Simulation summary

(Sc, P) co-doped monoclinic HfO2 (P21/c) with 9.38% Sc and 9.38% P on the cation sites, stress-free, one quasi-random Hf26Sc3P3O64 cell; HSE06 (remark: not checked against measurements); mean optical dielectric constant 4.10
tetragonal (P42/nmc) HfO2 with Zr on 25% of the cation sites, the dopants occupying adjacent cation planes in turn, normal to the b axis of the polar phase, stress-free, Hf24Zr8O64 cell; LDA (remark: not checked against measurements); mean optical dielectric constant 5.32
Sc-doped tetragonal (P42/nmc) ZrO2 with Sc on 18.8% of cation sites and compensating vacancies on 4.69% of O sites, stress-free, one quasi-random Zr26Sc6O61 cell; r2SCAN+rVV10 (remark: not checked against measurements); mean optical dielectric constant 4.98
tetragonal (P42/nmc) Hf0.5Zr0.5O2 with La on 6.25% of the cation sites, Ge on 3.12% of the cation sites and compensating vacancies on 1.56% of the O sites, stress-free, one quasi-random Zr15Hf14La2GeO63 cell; r2SCAN (remark: not checked against measurements); mean optical dielectric constant 4.84